Computed values

compound, space group, system, functional, remark, result
orthorhombic Co2C (dicobalt carbide), "Pnnm, orthorhombic", uniaxial [001] strain of -0.8%, DFT (LDA), -, DOS within ~0.2 eV of E_F 0.951 states/eV per atom
hexagonal W-Pt compound W3Pt2, "P63/mmc, hexagonal", -, DFT-HSE06, -, DOS within ~0.2 eV of E_F 0.907 states/eV per atom
hexagonal MoWC2 (molybdenum tungsten carbide), "P-6m2, hexagonal", -, DFT-r2SCAN, -, DOS within ~0.2 eV of E_F 0.172 states/eV per atom; average v_F 5.310 10⁵ m/s; Hill-averaged shear modulus G_H 277.1 GPa; E_VRH 669.8 GPa; C11 694.5 GPa; C12 224.8 GPa
tetragonal Pd-Ni-Sn compound PdNiSn2, "P4mm, tetragonal", "+4.5% (001) biaxial strain, out-of-plane dimension fixed", DFT (LDA), -, DOS within ~0.2 eV of E_F 0.487 states/eV per atom; average v_F 5.085 10⁵ m/s
cubic K2TaAlO6 (potassium tantalum aluminum oxide), "Fm-3m, cubic", uniaxial [001] strain of -1.5%, DFT-PBEsol, -, DOS within ~0.2 eV of E_F 0.600 states/eV per atom; strain energy E_s 2.255 meV per atom; uniaxial stress (tension positive) -4.164 GPa
Ta3B4, Immm, +3% shear strain between [100] and [001], MS0, -, DOS within ~0.2 eV of E_F 0.258 states/eV per atom
hexagonal Ti4InPbN2 (titanium indium lead nitride), "P-6m2, hexagonal", -, optB88-vdW, -, DOS within ~0.2 eV of E_F 0.659 states/eV per atom
tetragonal Zr-W compound Zr3W2, "I4/mmm, tetragonal", "+1.6% uniaxial deformation along [001], cell otherwise fixed", DFT-PBEsol, -, DOS within ~0.2 eV of E_F 1.503 states/eV per atom; strain energy E_s 2.341 meV per atom; uniaxial stress (tension positive) 2.524 GPa
cubic Cr-Ir compound CrIr7, "Fm-3m, cubic", biaxially strained by +1.5% in the (111) plane, DFT-PBEsol, -, DOS within ~0.2 eV of E_F 0.904 states/eV per atom; spin polarisation near the Fermi level 13.83 %; largest local magnetic moment (spin contribution) 1.979 μB; magnetocrystalline anisotropy energy density (positive for an easy axis) 0.023 MJ/m³; M_orb for the most magnetic atomic species 0.084 μB; strain energy E_s 14.53 meV per atom
orthorhombic Mg-Ru-Cu-Zn compound MgRuCuZn, "Pmmm, orthorhombic", -, optPBE-vdW, -, DOS within ~0.2 eV of E_F 0.436 states/eV per atom; average v_F 4.219 10⁵ m/s
tetragonal Mn4Fe2GeSi, "P-4m2, tetragonal", biaxially strained by -2.4% in the (001) plane, TM, doubtful, DOS within ~0.2 eV of E_F 0.358 states/eV per atom; spin polarisation near the Fermi level 73.90 %; largest local magnetic moment (spin contribution) 2.329 μB
FeB2, P6/mmm, on the lattice of AlB2, PBEsol+SOC, -, DOS within ~0.2 eV of E_F 0.705 states/eV per atom; largest local magnetic moment (spin contribution) 2.537 μB; largest absolute orbital contribution to an atom's magnetic moment 0.031 μB